Calculated properties

crystal, space group, case, functional, remark, result
Sc₃InO₂, Pmmn, "neutral Sc interstitial (Scᵢ), relative to the pure elements, supercell of 24 atoms", MS-PBEl, doubtful: it includes the strain energy of another functional's geometry, defect formation energy 3.98 eV
(010) Li₂PbGeS₃Se surface, Cm, film thickness 18.4 Å, DFT-LDA, doubtful: it includes the strain energy of another functional's geometry, surface energy 0.45 J m⁻²